Formula; System; Theory; Remark; s contribution to the local spin moment in the PAW sphere [electrons]; on-site p spin magnetisation within the PAW radius [electrons]; d-orbital spin population in the atom's PAW sphere [electrons]
InGaZnO4 in the amorphous phase; "Zn atom (neighbours O at 1.86, 1.97, 2.01 and 2.06 Å; H at 1.85 Å; nearest metal Zn at 2.81 Å; 1.85 Å from the defect) at interstitial H (charge 0; as H on metal; nearest metals Zn at 1.9 Å, In at 2.7 Å, Ga at 2.9 Å, Ga at 3.2 Å and In at 3.2 Å)"; r2SCAN meta-GGA; "a learned potential made the glass; the structure isn't a minimum in HSE06; this form is never the stable one in HSE06"; -0.014; 0.000; 0.065